First-principles data

* aqueous-phase scission of the Si-O linkage by F⁻ in the Si(CH3)(OH)2-OSiH3 cluster representing a low-κ organosilicate dielectric, 3 further explicit waters, etchant at 1 mol/L, associative path: PBE0-D3(BJ)/SMD//B3LYP-D4 (remark: this method missed its lab check) ΔG(separated reactants → reactant complex) at 25 °C 14.2 kJ/mol, activation free energy from the separated reactants to the first transition state (Si–F bond formation) at 25 °C 65.1 kJ/mol, ΔG(separated reactants → intermediate adduct) at 25 °C 47.4 kJ/mol, Gibbs free energy of TS2 (Si–O bond cleavage) relative to the separated reactants at 25 °C 66.6 kJ/mol, relative Gibbs energy of the post-reaction complex (25 °C, separated reactants as zero) 26.9 kJ/mol
* aqueous-phase H3PO4 attack that cleaves the Al–O bond of the Al-silicate model cluster Al(OH)2(H2O)-OSi(OH)3, 3 further explicit waters, etchant at 1 mol/L, a path on which the metal first binds the new group: ωB97M-V/C-PCM//B3LYP-D4 (remark: this method missed its lab check; includes the metal's uptake of water; the metal may hold too few waters; forms with a further bridge, which can be much lower, were left out) ΔG(separated reactants → reactant complex) at 25 °C -11.1 kJ/mol, activation free energy from the separated reactants to the first transition state (Al–O bond formation) at 25 °C 7.9 kJ/mol, Gibbs free energy of the first intermediate (bond intact, new non-water ligand on the metal) relative to the separated reactants at 25 °C -6.3 kJ/mol, Gibbs free energy of TS2 (2 H transfers) relative to the separated reactants at 25 °C -1.9 kJ/mol, G_rel of intermediate 2 after coordination of a new non-water ligand to the metal and before bond cleavage (25 °C, reference: separated reactants) -49.1 kJ/mol, free energy at 25 °C of the third activated complex (2 hydrogen transfers) with the separated reactants taken as zero 0.0 kJ/mol